Calculations on the aqueous oxidation of the Si-H bond of Si(SiH3)(OH)2-H (a cluster model of silicon) by H2SO5 (3 further explicit waters, etchant at 1 mol/L, its parts already together, multistep oxidation) with PBE0-D3(BJ)/SMD//B3LYP-D4 (remark: this method missed its lab check; the change with temperature is unreliable) yield a base-10 logarithm of the per-bond Eyring rate in s⁻¹ at 80 °C and a pre-associated etchant concentration of 1 mol L⁻¹ of 0.4 and a base-10 logarithm of the per-bond Eyring rate in s⁻¹ at 130 °C and a pre-associated etchant concentration of 1 mol L⁻¹ of 0.8. Calculations on aqueous-phase scission of the silicon–oxygen bond in Si(OSiH3)F2-OSiH3 (a molecular model for SiO2) by H3PO4 (no added explicit waters, c(etchant) = 1 mol dm⁻³, via an associative pathway) with DLPNO-CCSD(T)/CBS//B3LYP-D4 plus ωB97M-V/SMD solvation (remark: this method missed its lab check; the change with temperature is unreliable) yield a log10 of the pseudo-first-order Eyring rate constant per bond in s⁻¹ at 80 °C and 1 mol/L etchant of 0.3 and a log10 of the pseudo-first-order Eyring rate constant per bond in s⁻¹ at 160 °C and 1 mol/L etchant of 0.8. With DLPNO-CCSD(T)/CBS//B3LYP-D4 plus ωB97M-V/SMD solvation, we obtain for the breaking of the Si-Ge bond in a cluster model of SiGe, SiH2(GeH3)-GeH3, on reaction with F⁻ in the aqueous phase (extra explicit waters: 2, etchant: 1 M, mechanism: associative) (remark: this method missed its lab check; the change with temperature is unreliable; ωB97M-V's barriers for Ge and SiGe are far above those from measured etch rates) a log10 of the pseudo-first-order Eyring rate constant per bond in s⁻¹ at 80 °C and 1 mol/L etchant of 0.9. Calculations on the aqueous cleavage of the Si-N bond of Si(NH2)2(OH)-NHSiH3 (a cluster model of silicon nitride) by HF (no further explicit waters, etchant at 1 mol/L, associative path) with DLPNO-CCSD(T)/CBS//B3LYP-D4 plus ωB97M-V/SMD solvation (remark: this method missed its lab check; the change with temperature is unreliable; probably overstates the barrier, as another protonated group would leave first; ωB97M-V's Si-N barriers are far below those from measured etch rates) yield a log10 of the pseudo-first-order Eyring rate constant per bond in s⁻¹ at 80 °C and 1 mol/L etchant of -4.8. With DLPNO-CCSD(T)/CBS//B3LYP-D4 plus ωB97M-V/SMD solvation, we obtain for the aqueous cleavage of the Si-P bond of Si(OH)3-PH2 (a cluster model of phosphorus-doped silicon) by F⁻ (3 further explicit waters, etchant at 1 mol/L, associative path) (remark: this method missed its lab check; the change with temperature is unreliable) a log10 of the pseudo-first-order Eyring rate constant per bond in s⁻¹ at 80 °C and 1 mol/L etchant of 5.5. With PBE0-D3(BJ)/SMD//B3LYP-D4, we obtain for the aqueous cleavage of the Si-N bond of SiF3-NHSi(CH3)3 (a cluster model of SiCN) by water (3 further explicit waters, in pure water, associative path) (remark: this method missed its lab check; the change with temperature is unreliable; rough, as its top isn't a saddle; ωB97M-V's Si-N barriers are far below those from measured etch rates) a lg(k/s⁻¹) per bond from Eyring theory in pure H2O at 80 °C of 7.0 and a lg(k/s⁻¹) per bond from Eyring theory in pure H2O at 160 °C of 6.6. With LC-ωPBE-D3(BJ)/SMD//B3LYP-D4, we obtain for the aqueous cleavage of the Si-F bond of Si(OH)3-F by acid hydrolysis with H3O⁺ (2 further explicit waters, etchant at 1 mol/L, associative path) (remark: this method missed its lab check; the change with temperature is unreliable; probably too high, as the hydronium must stay beside the bond) a log10 of the pseudo-first-order Eyring rate constant per bond in s⁻¹ at 80 °C and 1 mol/L etchant of -1.4 and a log10 of the pseudo-first-order Eyring rate constant per bond in s⁻¹ at 160 °C and 1 mol/L etchant of -0.2. Calculations on aqueous-phase scission of the indium–nitrogen bond in InF2(H2O)-NHIn(OH)2(H2O) (a molecular model for InN) by HCl (route starting with metal binding of the new group, in 1 M pre-associated etchant with 3 extra explicit solvent waters) with r2SCAN-D4/SMD//B3LYP-D4 (remark: this method missed its lab check; the change with temperature is unreliable; the metal has fewer neighbors than in many solids, so may react far more easily than its film; the metal may hold too few waters; ωB97M-V's barriers on metals are below measured ones; forms with a further bridge, which can be much lower, were left out) yield a base-10 logarithm of the per-bond Eyring rate in s⁻¹ at 80 °C and a pre-associated etchant concentration of 1 mol L⁻¹ of 2.5. With PBE0-D3(BJ)/SMD//B3LYP-D4, we obtain for In–O bond cleavage in In(OH)2(H2O)-OIn(OH)2(H2O) (In2O3 cluster model) by two HF molecules in aqueous solution (route starting with metal binding of the new group, in 1 M pre-associated etchant with 3 extra explicit solvent waters) (remark: this method missed its lab check; the change with temperature is unreliable; the metal has fewer neighbors than in many solids, so may react far more easily than its film; the metal may hold too few waters; ωB97M-V's barriers on metals are below measured ones; forms with a further bridge, which can be much lower, were left out) a base-10 logarithm of the per-bond Eyring rate in s⁻¹ at 80 °C and a pre-associated etchant concentration of 1 mol L⁻¹ of 7.5. With ωB97M-V/SMD//B3LYP-D4, we obtain for the aqueous-phase reaction of F⁻ with GeH2(SiH3)-H (SiGe cluster model) that breaks the Ge-H bond (direct reaction in 1 M etchant without forming an adduct, 3 extra explicit solvent waters) (remark: this method missed its lab check; the change with temperature is unreliable; ωB97M-V's barriers for Ge and SiGe are far above those from measured etch rates) a log10 of the pseudo-first-order Eyring rate constant per bond in s⁻¹ at 80 °C and 1 mol/L etchant of -13.6. Calculations on the aqueous cleavage of the Si-N bond of SiCl(OH)2-NHSiH3 (a cluster model of nitride with leftover Cl) by H2PO4⁻ (extra explicit waters: 3, etchant: 1 M, mechanism: associative) with r2SCAN-D4/SMD//B3LYP-D4 (remark: this method missed its lab check; the change with temperature is unreliable; ωB97M-V's Si-N barriers are far below those from measured etch rates) yield a log10 of the pseudo-first-order Eyring rate constant per bond in s⁻¹ at 80 °C and 1 mol/L etchant of 8.6 and a log10 of the pseudo-first-order Eyring rate constant per bond in s⁻¹ at 160 °C and 1 mol/L etchant of 7.4. Calculations on the aqueous cleavage of the Hf-O bond of HfF3-OHf(OH)3 (a cluster model of HfO2) by HCl (3 further explicit waters, etchant at 1 mol/L, its parts already together, a path on which the metal first binds the new group) with LC-ωPBE-D3(BJ)/SMD//B3LYP-D4 (remark: this method missed its lab check; the change with temperature is unreliable; the metal has fewer neighbors than in many solids, so may react far more easily than its film; the metal may hold too few waters; ωB97M-V's barriers on metals are below measured ones; forms with a further bridge, which can be much lower, were left out) yield a base-10 logarithm of the per-bond Eyring rate in s⁻¹ at 80 °C and a pre-associated etchant concentration of 1 mol L⁻¹ of 3.0. Calculations on the cleavage by F⁻ with NH4⁺ of the Si–N bond of Si(OSiH3)3–NHSiH3, a silicon oxynitride cluster, in aqueous medium (associative mechanism, 3 additional explicit waters, preformed etchant complex at 1 mol/L) with ωB97M-V/C-PCM//B3LYP-D4 (remark: this method missed its lab check; the change with temperature is unreliable; ωB97M-V's Si-N barriers are far below those from measured etch rates) yield a base-10 logarithm of the per-bond Eyring rate in s⁻¹ at 80 °C and a pre-associated etchant concentration of 1 mol L⁻¹ of 2.5. Calculations on the aqueous cleavage of the Si-Si bond of Si(SiH3)F2-SiH3 (a cluster model of silicon) by F⁻ (2 further explicit waters, etchant at 1 mol/L, associative path) with LC-ωPBE-D3(BJ)/SMD//B3LYP-D4 (remark: this method missed its lab check; the change with temperature is unreliable) yield a log10 of the pseudo-first-order Eyring rate constant per bond in s⁻¹ at 80 °C and 1 mol/L etchant of 1.4. Calculations on aqueous-phase scission of the germanium–silicon bond in Ge(SiH3)(OH)2-SiH3 (a molecular model for SiGe) by HF (direct reaction in 1 M etchant without forming an adduct, 4 extra explicit solvent waters) with LC-ωPBE-D3(BJ)/SMD//B3LYP-D4 (remark: this method missed its lab check; the change with temperature is unreliable; ωB97M-V's barriers for Ge and SiGe are far above those from measured etch rates) yield a log10 of the pseudo-first-order Eyring rate constant per bond in s⁻¹ at 80 °C and 1 mol/L etchant of -12.8. Calculations on the aqueous cleavage of the Si-O bond of Si(OSiH3)2(OH)-OH (a cluster model of SiO2) by OH⁻ (3 further explicit waters, etchant at 1 mol/L, associative path) with r2SCAN-D4/SMD//B3LYP-D4 (remark: this method missed its lab check; the change with temperature is unreliable) yield a log10 of the pseudo-first-order Eyring rate constant per bond in s⁻¹ at 80 °C and 1 mol/L etchant of 4.1. Calculations on Si–Si oxidation by HO2⁻(aq) in silicon modeled as the Si(OH)3-Si(SiH3)3 cluster (3 additional explicit water molecules, 1 M etchant, stepwise oxidation) with r2SCAN-D4/SMD//B3LYP-D4 (remark: this method missed its lab check; the change with temperature is unreliable) yield a log10 of the pseudo-first-order Eyring rate constant per bond in s⁻¹ at 80 °C and 1 mol/L etchant of 6.0. Calculations on the aqueous oxidation of the Si-H bond of Si(SiH3)F2-H (a cluster model of silicon) by HO2⁻ (3 further explicit waters, etchant at 1 mol/L, multistep oxidation) with LC-ωPBE-D3(BJ)/SMD//B3LYP-D4 (remark: this method missed its lab check) yield a log10 of the pseudo-first-order Eyring rate constant per bond in s⁻¹ at 25 °C and 1 mol/L etchant of -3.5. Calculations on the SiH2(GeH3)-GeH3 + HO2⁻ reaction in aqueous solution (Si–Ge bond oxidation, SiGe cluster model) (microsolvated with 1 extra H2O, 1 mol·L⁻¹ etchant, oxidation in several steps) with DLPNO-CCSD(T)/CBS//B3LYP-D4 plus ωB97M-V/SMD solvation (remark: this method missed its lab check; the change with temperature is unreliable; with so few waters the barrier may be far off; ωB97M-V's barriers for Ge and SiGe are far above those from measured etch rates) yield a log10 of the pseudo-first-order Eyring rate constant per bond in s⁻¹ at 80 °C and 1 mol/L etchant of 6.1. With PBE0-D3(BJ)/SMD//B3LYP-D4, we obtain for the aqueous cleavage of the Si-N bond of Si(NH2)(OH)2-NH2 (a cluster model of silicon nitride) by HF with HCl (3 further explicit waters, etchant at 1 mol/L, its parts already together, associative path) (remark: this method missed its lab check; the change with temperature is unreliable; ωB97M-V's Si-N barriers are far below those from measured etch rates) a base-10 logarithm of the per-bond Eyring rate in s⁻¹ at 80 °C and a pre-associated etchant concentration of 1 mol L⁻¹ of 6.9. Calculations on HF2⁻ attack on Si(SiH3)3–Br (molecular model of silicon after a halogen etch) in water with rupture of the Si–Br bond (extra explicit waters: 3, etchant: 1 M, mechanism: associative) with DLPNO-CCSD(T)/CBS//B3LYP-D4 plus ωB97M-V/SMD solvation (remark: this method missed its lab check; the change with temperature is unreliable; rough, as its top isn't a saddle) yield a log10 of the pseudo-first-order Eyring rate constant per bond in s⁻¹ at 80 °C and 1 mol/L etchant of 7.9. With r2SCAN-D4/SMD//B3LYP-D4, we obtain for the aqueous-phase attack of the H2PO4⁻ ion that cleaves the Si–N bond of Si(OH)2F-NHSiH3 (a cluster representing silicon nitride) (extra explicit waters: 3, etchant: 1 M, mechanism: associative) (remark: this method missed its lab check; the change with temperature is unreliable; ωB97M-V's Si-N barriers are far below those from measured etch rates) a log10 of the pseudo-first-order Eyring rate constant per bond in s⁻¹ at 80 °C and 1 mol/L etchant of 7.5 and a log10 of the pseudo-first-order Eyring rate constant per bond in s⁻¹ at 160 °C and 1 mol/L etchant of 6.4. With LC-ωPBE-D3(BJ)/SMD//B3LYP-D4, we obtain for the aqueous cleavage of the Ge-Si bond of Ge(OH)F2-SiH3 (a cluster model of SiGe) by water (3 further explicit waters, in pure water, associative path) (remark: this method missed its lab check; the change with temperature is unreliable; ωB97M-V's barriers for Ge and SiGe are far above those from measured etch rates) a lg(k/s⁻¹) per bond from Eyring theory in pure H2O at 80 °C of -17.3 and a lg(k/s⁻¹) per bond from Eyring theory in pure H2O at 160 °C of -13.3. With r2SCAN-D4/SMD//B3LYP-D4, we obtain for HF-induced splitting of InF2(H2O)-OIn(OH)2(H2O) (In2O3 model cluster) at its In–O bond with H3O⁺ as co-reactant under aqueous conditions (route starting with metal binding of the new group, in 1 M pre-associated etchant with 3 extra explicit solvent waters) (remark: this method missed its lab check; the change with temperature is unreliable; the metal has fewer neighbors than in many solids, so may react far more easily than its film; the metal may hold too few waters; ωB97M-V's barriers on metals are below measured ones; forms with a further bridge, which can be much lower, were left out) a base-10 logarithm of the per-bond Eyring rate in s⁻¹ at 80 °C and a pre-associated etchant concentration of 1 mol L⁻¹ of 5.8. With LC-ωPBE-D3(BJ)/SMD//B3LYP-D4, we obtain for HF2⁻-induced cleavage of the Si-C bond of SiF3-CH2F in water (cluster model of an as-deposited or plasma-treated low-k film) (extra explicit waters: 3, etchant: 1 M, mechanism: associative) (remark: this method missed its lab check; the change with temperature is unreliable) a log10 of the pseudo-first-order Eyring rate constant per bond in s⁻¹ at 80 °C and 1 mol/L etchant of -2.3. With PBE0-D3(BJ)/SMD//B3LYP-D4, we obtain for the aqueous oxidation of the Si-H bond of Si(SiH3)3-H (a cluster model of silicon) by H2O2 with HF (3 extra explicit H2O, preassociated etchant at 1 mol/L, concerted oxidation) (remark: this method missed its lab check; the change with temperature is unreliable) a base-10 logarithm of the per-bond Eyring rate in s⁻¹ at 80 °C and a pre-associated etchant concentration of 1 mol L⁻¹ of -7.9. Calculations on H3PO4-induced splitting of Si(CH3)(NH2)2-NHSiH3 (SiCN model cluster) at its Si–N bond with H3O⁺ as co-reactant under aqueous conditions (associative mechanism, 3 additional explicit waters, preformed etchant complex at 1 mol/L) with LC-ωPBE-D3(BJ)/SMD//B3LYP-D4 (remark: this method missed its lab check; the change with temperature is unreliable; probably overstates the barrier, as another protonated group would leave first; ωB97M-V's Si-N barriers are far below those from measured etch rates) yield a base-10 logarithm of the per-bond Eyring rate in s⁻¹ at 80 °C and a pre-associated etchant concentration of 1 mol L⁻¹ of 5.9 and a base-10 logarithm of the per-bond Eyring rate in s⁻¹ at 160 °C and a pre-associated etchant concentration of 1 mol L⁻¹ of 7.3. Calculations on aqueous-phase Zr–O bond scission in the ZrO2 cluster model Zr(OH)3-OZr(OH)3 by CH3COOH (with 3 extra explicit water molecules and 1 M etchant, route where the new group first attaches to the metal) with LC-ωPBE-D3(BJ)/SMD//B3LYP-D4 (remark: this method missed its lab check; the change with temperature is unreliable; the metal has fewer neighbors than in many solids, so may react far more easily than its film; the metal may hold too few waters; ωB97M-V's barriers on metals are below measured ones; forms with a further bridge, which can be much lower, were left out) yield a log10 of the pseudo-first-order Eyring rate constant per bond in s⁻¹ at 80 °C and 1 mol/L etchant of 5.4. With PBE0-D3(BJ)/SMD//B3LYP-D4, we obtain for the aqueous oxidation of the Si-H bond of SiH3-H by H2O2 with HCl (3 further explicit waters, etchant at 1 mol/L, its parts already together, one-step oxidation) (remark: this method missed its lab check; the change with temperature is unreliable; another saddle is lower in this method) a base-10 logarithm of the per-bond Eyring rate in s⁻¹ at 80 °C and a pre-associated etchant concentration of 1 mol L⁻¹ of -8.3. Calculations on Si–O bond cleavage in the silicon oxynitride cluster model Si(OH)3-OSi(NH2)3 by OH⁻ in aqueous solution (extra explicit waters: 3, etchant: 1 M, mechanism: associative) with ωB97M-V/C-PCM//B3LYP-D4 (remark: this method missed its lab check; the change with temperature is unreliable) yield a log10 of the pseudo-first-order Eyring rate constant per bond in s⁻¹ at 80 °C and 1 mol/L etchant of 3.7. Calculations on the W–N bond-breaking step in wet etching of surface-oxidized tungsten nitride by aqueous HF with H3O⁺ (WO2(OH)-NHWO2OH cluster) (route starting with metal binding of the new group, in 1 M pre-associated etchant with 3 extra explicit solvent waters) with LC-ωPBE-D3(BJ)/SMD//B3LYP-D4 (remark: this method missed its lab check; the change with temperature is unreliable; the metal has fewer neighbors than in many solids, so may react far more easily than its film; the metal may hold too few waters; ωB97M-V's barriers on metals are below measured ones; forms with a further bridge, which can be much lower, were left out) yield a base-10 logarithm of the per-bond Eyring rate in s⁻¹ at 80 °C and a pre-associated etchant concentration of 1 mol L⁻¹ of 7.7. With PBE0-D3(BJ)/SMD//B3LYP-D4, we obtain for aqueous-phase scission of the indium–oxygen bond in InF2(H2O)-OIn(OH)2(H2O) (a molecular model for In2O3) by HCl (route starting with metal binding of the new group, in 1 M pre-associated etchant with 3 extra explicit solvent waters) (remark: this method missed its lab check; the change with temperature is unreliable; the metal has fewer neighbors than in many solids, so may react far more easily than its film; the metal may hold too few waters; ωB97M-V's barriers on metals are below measured ones; forms with a further bridge, which can be much lower, were left out) a base-10 logarithm of the per-bond Eyring rate in s⁻¹ at 80 °C and a pre-associated etchant concentration of 1 mol L⁻¹ of 8.0.